DFT results

r2SCAN+rVV10 predicts that the reaction SiMe3(NMe2) → C5H14NSi* + H* (by C-H scission, on the surface's metal atoms; SiMe3(NMe2) = (dimethylamino)trimethylsilane) on bare tetragonal W2N(001), of the β-Mo2N type (1.46 nm² cell) (remark: not checked against measurements; the slab has a lower form) has a reaction energy (from the separated reactants to the adsorbed products, with the surface annealed) of -3.00 eV.
r2SCAN ΔSCF on r2SCAN+rVV10 geometries gives an S atom (bonded to 2 O and 2 Cl) of gaseous sulfuryl chloride (SO2Cl2) (isolated molecule) a core-level S 2p3/2 binding energy (from the vacuum level, calibrated to one measured line) of 175.98 eV, a core-level S 2p3/2 binding-energy shift (relative to S bonded to 2 H in gaseous H2S) of 5.78 eV, an initial-state part of the S 2p3/2 shift (relative to S bonded to 2 H in gaseous H2S) of 6.45 eV and a final-state (screening) part of the S 2p3/2 shift (relative to S bonded to 2 H in gaseous H2S) of -0.67 eV.
r2SCAN on r2SCAN+rVV10 geometries predicts that a surface Hf atom (bonded to 6 O, and to N of the adsorbate; 1.8 Å below the adsorbate-free surface's top heavy atom; one of 2 alike) beside the adsorbed product of the step O-H* + Zr(NMe2)4 → O-Zr(NMe2)3* + HNMe2 on hydroxylated (-111) face of monoclinic-phase HfO2 bearing 2.3 terminal and 2.3 bridging OH groups per square nanometer (coverage 0.76 per nm²) (remark: the product may have lower forms) has a Bader charge of Hf (ground state) of 2.64 e, a Bader charge of Hf (with the core hole, counting its charge) of 2.76 e and a range of the initial-state Hf 4f7/2 shifts over the like atoms (highest less lowest) of 0.06 eV.
ωB97X-D3(BJ) gives the transition state of the gas-phase oxidative addition CoCp(CO) + H2O → CoHCp(OH)(CO) (triplet path) a O-H distance (breaking bond) of 1.65 Å, a O-H Mayer bond order (breaking bond) of 0.18, a Co-O distance (forming bond) of 1.90 Å, a Co-O Mayer bond order (forming bond) of 0.86, a Co-H distance (forming bond) of 1.46 Å and a Co-H Mayer bond order (forming bond) of 0.68.
RPBE gives NH2/θ-TaN(0001), bare Ta termination (coverage 1.12 per nm², intact) (remark: the same calculation in r2SCAN+rVV10 missed its lab check; the surface is metastable, as it has a lower form; at best metastable, as a reacted form is lower in r2SCAN+rVV10) an adsorption energy (negative if bound) of -3.78 eV.
r2SCAN+rVV10//rev-vdW-DF2 predicts that the reaction N(CH3)2* + O* → CH3NCH2* + OH* on Mo(110) (remark: not checked against measurements) has a reaction energy (each species adsorbed separately) of 0.26 eV.
RPBE + Boltzmann transport with electron-phonon scattering gives ScCu2 in I4/mmm (remark: the same calculation in r2SCAN missed its lab check on Hall coefficients for a constant mean free path) an ordinary weak-field Hall coefficient at 295 K (negative if electron-like) (field along a) of -2.39 ×10⁻¹⁰ m³/C, an ordinary weak-field Hall coefficient at 295 K (negative if electron-like) (field along c) of 1.38 ×10⁻¹⁰ m³/C, an ordinary weak-field Hall coefficient at 295 K (negative if electron-like) (averaged over directions) of -1.13 ×10⁻¹⁰ m³/C and a phonon-limited Hall mobility at 295 K (from the means over directions) of 9.3 cm²/(V s).
harmonic transition-state theory on rev-vdW-DF2 gives the reaction SiCl3I* → SiCl3* + I* on Ru/Si-terminated CsCl-type RuSi(110) (remark: this method missed its lab check on barriers) a log10 of the forward rate constant in s⁻¹ (200 °C) of 9.6, a log10 of the forward rate constant in s⁻¹ (300 °C) of 10.1, a log10 of the forward rate constant in s⁻¹ (400 °C) of 10.5, a log10 of the backward rate constant in s⁻¹ (300 °C, per site at unit coverages) of -5.1 and a log10 of the reaction probability per collision from the gas (300 °C) of -0.7.
hybrid DFT (HSE06) predicts that the Ca_Al defect in corundum (aluminum oxide) (remark: a lower state may be missing; a charge may not be stable; the carriers may be the host's own; the host's gap may be too narrow; not checked against measurements) has a transition level above valence band (+1/0) of 0.88 eV and a transition level below conduction band (+1/0) of 7.23 eV.
ωB97M-V/SMD//B3LYP-D4 with 12 explicit outer waters predicts that the aqueous equilibrium [Zn(H2O)6]²⁺ + C2H3O3⁻ ⇌ [Zn(C2H3O3)(H2O)4]⁺ + 2 H2O (ligand, in any protonation state: glycolate) (remark: this method missed its lab check; the method's mean absolute error on like measurements is 1.8 log units) has a log10 of the binding constant at 25 °C of 6.0 and a standard Gibbs energy of reaction at 25 °C of -34.0 kJ/mol.
PW6B95-D3(BJ)//ωB97X-D3(BJ) gives the gas-phase oxidative addition RhCp(CO) + CH4 → RhH(CH3)Cp(CO) (remark: the same calculation in ωB97M-V missed its lab check on transition metals' reaction enthalpies) a reaction enthalpy at 298 K of -57.3 kJ/mol.
HSE06 on r2SCAN geometries predicts that a Zn atom (bonded to 4 O; 3.06 Å from the defect) (the lower in coupling of 2 such) at an O vacancy holding one H (charge -1; as H on metal; the missing O was bonded to 2 Ga and 1 Zn; nearest metals Ga at 1.4 Å, Zn at 1.5 Å, Ga at 2.1 Å, Zn at 3.1 Å and Ga at 3.3 Å) in amorphous gallium zinc oxide with an atomic Ga:Zn ratio of 2:1 (remark: such values missed their lab check; a learned potential made the glass; metals trap two of the electrons, and in HSE06 such forms are almost never as stable as charge +1) has a quadrupole coupling C_Q of ⁶⁷Zn of -17.7 MHz.
rev-vdW-DF2 gives the surface dissociation step CH3CH2CH2CH3* + * → CH3CH2CH2CH2* + H* on Al/Sc-terminated Al3Sc(111) a C-H distance in the transition state (breaking bond) of 1.63 Å, a magnitude of the transition state's imaginary frequency (rigid slab) of 1042 cm-1, a net Bader charge on the adsorbate in the transition state of -0.87 e and a zero-point correction to the forward barrier of -0.20 eV.
HSE06+rVV10 on r2SCAN+rVV10 geometries gives single Rh atom on defective monolayer h-BN (free-standing, single N vacancy) (where it lands from above, in a periodic sheet of 71 atoms) a highest filled level relative to the vacuum (on the atom's side) of -5.86 eV and a lowest empty level relative to the vacuum (on the atom's side) of -1.93 eV.
PBE0-D3(BJ) on r2SCAN+rVV10 geometries gives the reaction P=O + NH3 → P(NH2)-OH of one molecule with one P=O bond in P-doped amorphous SiO2 (PSG) with eight Si atoms for every P atom (simulation cell Si32P4O74) (at one 1.46 Å bond picked as typical, with the attacked P bonded to O at 1.46, O at 1.55, O at 1.57 and O at 1.58 Å, and the double bond's O to 1 P) (remark: the same calculation in r2SCAN+rVV10 missed its lab check on reaction energies; the glass is a bond-switching model) a reaction energy (from the free gas and the empty glass, negative if favourable) of 0.79 eV.
hybrid DFT (HSE06) predicts that CN_S defect in free-standing single-layer 2H-MoS2 (remark: a lower bound, as the guest's own compounds aren't counted; not checked against measurements) has a formation energy when neutral (Mo-rich, with C from graphite and N from N2 gas) of 2.48 eV and a formation energy when neutral (S-rich, with C from graphite and N from N2 gas) of 3.94 eV.